DFT results

[r2SCAN meta-GGA] α-bismuth tantalate: theoretical density = 9.06 g cm⁻³, E_hull (compound itself excluded from the hull) = -32 meV/atom, energy of cohesion = 6.03 eV/atom; vs observed: BiTaO4 (phase not stated): density = 9.149 g/cm³ (from XRD lattice parameters)
[r2SCAN meta-GGA] Ca4NCl5 (No. 12): theoretical density = 2.44 g cm⁻³, E_hull (compound itself excluded from the hull) = 33 meV/atom, energy of cohesion = 4.30 eV/atom